Calculated properties

| Crystal | Symmetry | Case | Theory | Remark | Surface energy σ [J/m^2] | experiment |
|---|---|---|---|---|---|---|
| WC-type VC | - | (11-20)-oriented surface, 9.8 Å thick | r2SCAN | doubtful: it includes the strain energy of another functional's geometry | 2.89 | VC (Fm-3m): mean surface energy = 1.35 J/m² |
| ThHg2 | P63/mmc | (11-20) surface, 9.7 Å film | PET-OMat-S (machine-learned potential) | - | 0.93 | - |
| ferroelectric LiTaO3 | R3c | (11-20)-oriented surface, 7.8 Å thick | r2SCAN | doubtful: it includes the strain energy of another functional's geometry | 1.54 | - |
| L12 Ag3Au | - | (111)-oriented surface, 9.6 Å thick | EAM (force field) | - | 0.94 | - |
| fluorite CdF2 | Fm-3m | (110) surface, 9.4 Å film | optB86b-vdW | doubtful: it includes the strain energy of another functional's geometry | 0.70 | - |
| SiGe2N4 | P21/m | (010)-oriented surface, 7.6 Å thick | SevenNet-0 (machine-learned potential) | - | 2.03 | - |
| BeZn2S2Te | Imm2 | (010)-oriented surface, 5.9 Å thick | PBE+D3(BJ) | doubtful: it includes the strain energy of another functional's geometry | 0.67 | - |
| GeSi4C | Cm | (010)-oriented surface, 5.4 Å thick | PBE | - | 1.17 | - |
| K2Sn2CTe | P3m1 | (11-20)-oriented surface, 5.7 Å thick | PBEsol | - | 0.09 | - |
| TaS | P-6m2 | (11-20)-oriented surface, 6.5 Å thick | PET-OMAD-S (machine-learned potential) | - | 1.24 | - |
| BaFe2S4 | I4/m | (100)-oriented surface, 3.6 Å thick | r²SCAN+rVV10 | doubtful: it includes the strain energy of another functional's geometry | 0.48 | - |
| CuAlTe2 | I-42d | (110) surface, 8.6 Å film | PET-OMat-S (machine-learned potential) | - | 0.33 | - |
| zincblende ZnSe | - | (110)-oriented surface, 6.0 Å thick | LDA | doubtful: it includes the strain energy of another functional's geometry | 0.55 | surface energy = 0.6 J/m² ((110) face, fracture energy, fracture experiments) |
| B2 IrAl | Pm-3m | (110) surface, 10.6 Å film | PBE | doubtful: it includes the strain energy of another functional's geometry | 1.95 | - |
| ε-Ag3Sn | Pmmn | (100) surface, 7.2 Å film | AM05 | doubtful: it includes the strain energy of another functional's geometry | 0.84 | - |
| VWN2 | Imm2 | (100) surface, 5.7 Å film | SevenNet-0 (machine-learned potential) | - | 1.76 | - |